We ran r2SCAN meta-GGA on a Zn atom (bonded to 4 O at 1.91 to 2.11 Å) in amorphous form of InGaZnO₄ (defect-free quenched configuration #2) (remark: such values missed their lab check; a learned potential made the glass) and found that its ⁶⁷Zn quadrupole coupling C_Q (eQV_zz/h) is -23.4 MHz and its electric field gradient asymmetry parameter is 0.81. We ran HSE06 on r2SCAN geometries on a Zn atom (bonded to 4 O; 3.33 Å from the defect) at an O vacancy (charge +2; the missing O was bonded to 1 In, 1 Ga and 2 Zn; nearest metals Zn at 1.7 Å, In at 2.3 Å, Ga at 2.5 Å, Zn at 3.1 Å and Zn at 3.3 Å) in amorphous In-Ga-Zn-O (In:Ga:Zn = 1:1:2) (remark: such values missed their lab check; a learned potential made the glass; includes a lasting rearrangement of the glass) and found that its ⁶⁷Zn quadrupole coupling C_Q (eQV_zz/h) is -35.3 MHz.